Calculated properties

formula & symmetry & theory & formation energy per atom [eV/atom] \\
\hline
Pb$_6$PdRb$_2$ & P-62m & r²SCAN+rVV10 & -0.20 \\
InPd$_4$LiNa$_2$ & P4/mmm & DFT-r2SCAN & -0.34 \\